First-principles data

rhombohedral Co1 Cu1 Pt2 (R-3m) was studied in r2SCAN, where its free-carrier plasma frequency equals 6.93 eV, its r.m.s. Fermi speed equals 5.76 ×10⁵ m/s, its ρ_0λ product equals 6.88 ×10⁻¹⁶ Ω m², its minimum unscreened plasma frequency equals 5.14 eV, its ω_p,max equals 7.67 eV and its product of resistivity and electron mean free path along the most favourable axis equals 5.56 ×10⁻¹⁶ Ω m².

Within r2SCAN, monoclinic O12 Tl2 W3 Zr1 (C2) is found to have a ΔE_f of -2.36 eV/atom.

Within r²SCAN+rVV10, alpha-caesium antimony chloride (P-3m1) is found to have an average Bader volume of Cs of 38.5 Å^3, an average Bader volume of Sb of 18.1 Å^3 and an average Bader volume of Cl of 33.0 Å^3.

Within r²SCAN+rVV10 shifted to the HSE06 gap, C12H8N2NaO8P (P-1) is found to have a refractive index n at 7° from [100] (λ = 589 nm) of 1.51, a n (λ = 589 nm, E nearly ⊥ ab) of 1.94 and a refractive index at 589 nm in a direction 21° from the b axis of 2.28.